Calculated properties

1. Sb4Se3 in R-3m, #166, pressurized to 2 GPa: PET-OMat-S+D3(BJ) (machine-learned potential) lowest optical phonon at the zone centre (negative if imaginary) 43.10 cm⁻¹
2. Bi4Cl4OSSe2 in Cm, #8, uniaxially strained by +3% along [001]: r²SCAN+D3(BJ) longest distance from Bi to its first shell of neighbours 3.181 Å, mean transverse strain -0.761 %
3. W2Mo in Cmmm: DFT (PBEsol) density of states within about 0.2 eV of the Fermi level 0.505 states/eV per atom, Drude plasma energy (mean over directions) 7.418 eV, resistivity times mean free path, ρλ (mean over directions) 7.808 10⁻¹⁶ Ω m²
4. MgScZr2 in I-4m2, #119: r2SCAN meta-GGA density of states within about 0.2 eV of the Fermi level 1.229 states/eV per atom, mean Fermi velocity 2.481 10⁵ m/s, Drude plasma energy (mean over directions) 3.216 eV, Drude plasma energy (in the basal plane) 3.209 eV, Drude plasma energy (along c) 3.228 eV, resistivity times mean free path, ρλ (mean over directions) 13.09 10⁻¹⁶ Ω m²
5. LuS4V in C2/c, #15: SevenNet-0 (machine-learned potential) (remark: without LO-TO splitting) top optical phonon 415 cm⁻¹
6. Ag2Mo2RhRu3 in Amm2, #38: r2SCAN meta-GGA energy of formation 0.27 eV per atom
7. Sr4AlGa3O10 in Fmm2: DD-RSH-CAM computed smallest direct gap 5.486 eV
8. Br6GaGeRb in P312, #149, fixed RbScGeBr6 cell: r2SCAN meta-GGA mean distance to the nearest neighbour 2.696 Å, mean distance from the Ga site to its 6 nearest neighbours 2.562 Å
9. Se4Sn3Sr in Pm-3m, #221: DFT-LDA volume 26.6 Å³ per atom
10. Ba6Cd2In3Na in Immm, #71: HISS+SOC volume 39.9 Å³ per atom
11. Cu2Mo in Fd-3m, #227, fixed MoNi2 cell: HSEsol+SOC density of states within about 0.2 eV of the Fermi level 0.613 states/eV per atom
12. CuHfMo in P4/nmm, #129: HSE06 hybrid DFT lowest optical phonon at the zone centre (negative if imaginary) 73.38 cm⁻¹